gallium nitride (GaN), vacancy–Sn defect pair (V_{Ga}–Sn_{Ga}), charge +1, spin 3/2, about Cs symmetry, nucleus: Ga with 4 N at 1.93 to 1.95 Å, 3.91 Å from the atom with the most spin by HSE06 (remark: the ground state is unsure; the isotropic part lacks core polarization) -> principal ⁶⁹Ga hyperfine value (smallest in size) -29.6 MHz, principal ⁶⁹Ga hyperfine value (middle in size) -32.3 MHz, principal ⁶⁹Ga hyperfine value (largest in size) -33.3 MHz
beta-Ga₂O₃, Li at the Ga position, charge 0, spin 1, on the Ga site with 4 O at a mean 1.84 Å, about C1 symmetry, nucleus: Ga with 6 O at 1.93 to 2.06 Å, 2.02 Å from the atom with the most spin, mean of 2 alike by HSE06 (remark: the isotropic part lacks core polarization) -> principal ⁶⁹Ga hyperfine value (smallest in size) -32.0 MHz, principal ⁶⁹Ga hyperfine value (middle in size) -32.2 MHz, principal ⁶⁹Ga hyperfine value (largest in size) -33.3 MHz